Calculated properties

monoclinic Ga₃AlN₄ in #8 by DFT (PBEsol) => shortest interatomic contact 1.898 Å
tetragonal Hf₅C₂N₃(110) in #139, 9.1 Å film by DFT (PBEsol) => electronic density of states near the Fermi level (within about 0.2 eV) 0.199 states/eV per atom
monoclinic Ag₂BrI(100) in #12, 19.2 Å film by PET-OMat-S (machine-learned potential) (remark: doubtful: the cells may differ in a second way, such as a distortion that only some of them made, so their differences needn't come from the stated change) => surface energy σ 0.00 J m⁻²
tetragonal GaP in #119, Se(P) defect, under +2.4% of biaxial strain in the (001) plane, 1 in 16 by DFT (PBE) => lattice parameter a 3.985 Å, c-axis lattice parameter 5.433 Å, ⟨d⟩ from the doped site to its 4 NNs 2.580 Å, relative change in volume per atom 0.711 %